Compound	System	Functional	Remark	Ge 2p BE shift (reference: mean Ge⁰ peak position inside the Ge layer) [eV]
GeO2/Ge(110)	Ge atom (bonded to 4 Ge at 2.45 to 2.48 Å; 0.8 Å into the Ge from the interface) in a stack	HSE06 ΔSCF	atoms' shifts narrowly missed their lab check; one small model of the interface	0.10